Computed values

Compound & Symmetry & System & experiment & Theory & Remark & Result \\
\hline
In$_2$GaAsP$_2$ & Cc, no. 9 & - & - & HSEsol & - & calculated minimum vertical band gap 1.230 eV \\
Na$_4$IrO$_4$ & I4/m, no. 87 & - & - & GGA-PBEsol & - & cell volume per atom 13.2 Å^3/atom \\
VW$_2$N$_3$ & Amm2, no. 38 & - & - & PET-OMat-S (machine-learned potential) & - & isotropic shear modulus μ (Hill approximation) 175.7 GPa; Hill-averaged Young's modulus 453.4 GPa; ν$_{VRH}$ 0.291; v$_L$ (polycrystal) 6.775 km s⁻¹; v$_t$ (polycrystal) 3.680 km s⁻¹; Debye temperature from elastic constants 570.7 K \\
(010) SiGe surface & Cm, no. 8 & d$_{slab}$ = 3.9 Å, hydrogen termination & - & GGA-PBE & - & electron affinity (EA) 2.96 eV \\
CaSbAsO$_6$ & P312, no. 149 & neutral native Ca interstitial ($\mathrm{Ca_{i}}$), 27-atom supercell, elemental reference states & - & GGA-PBE & doubtful: it includes the strain energy of another functional's geometry & formation enthalpy -0.15 eV \\
Sc$_3$In$_2$N$_5$ & C2/m, no. 12 & neutral In vacancy ($\mathrm{V_{In}}$), simulation box of 30 atoms & - & GGA-PBEsol & doubtful: the moment doesn't fit the electron count, so bands are partly filled on this k-mesh & net spin magnetisation per cell 1.702 Bohr magnetons; largest local spin magnetic moment μ$_{spin}$ 0.149 Bohr magnetons \\
YNi$_2$B$_2$C & I4/mmm, no. 139 & Ti on the Y site ($\mathrm{Ti_{Y}}$), substitution level 1/5 & - & GGA-PBEsol & - & density of electronic states g(E) within roughly 0.4 eV on either side of the Fermi level 0.436 states/eV per atom \\
SiGeC$_2$ & P$\bar{4}$m2, no. 115 & - & - & r²SCAN & - & cell volume per atom 11.1 Å^3/atom \\
WSe$_2$ & - & two-dimensional (2D) nanosheet & - & LDA & - & E$_{vac}$ − E$_{VBM}$ 5.34 eV \\
Al$_2$NP & R3m, no. 160 & - & - & GGA-PBE & - & unit cell dimension a 3.480 angstrom; lattice constant c 17.50 angstrom \\
Hf2TaC3 & Immm & - & - & PET-OMat-S (machine-learned potential) & - & K$_0$ 257 GPa \\
Mg$_3$Cd$_2$Be$_2$ZnS$_8$ & P2, no. 3 & - & - & GGA-PBE & doubtful: it includes the strain energy of another functional's geometry & ΔH$_f$ -1.03 eV atom⁻¹ \\
IrCo$_2$Ni$_3$Al$_6$ & Fmmm, no. 69 & Rh on the Ni site ($\mathrm{Rh_{Ni}}$) (8-fold site), substitution level 1/6 & - & PET-OMat-S (machine-learned potential) & - & substitution energy -0.80 eV \\
(110) NiAgCu$_2$Al$_2$ surface & P4mm, no. 99 & 6.4-Å-thick slab & - & GGA-PBE & - & WF 4.57 eV \\
SnO & Pmn21 & sheet, 1 layer & SnO (P4/nmm): electron affinity = 3.8 eV (printed film about 4 nm thick, UPS) & r²SCAN+rVV10 & - & electron affinity (EA) 2.84 eV \\
(11$\bar{2}$0) CuPt-ordered InAlP$_2$ surface & R3m, no. 160 & 4.0-Å-thick slab & - & GGA-PBEsol & - & surface energy per unit area 0.66 J/m2 \\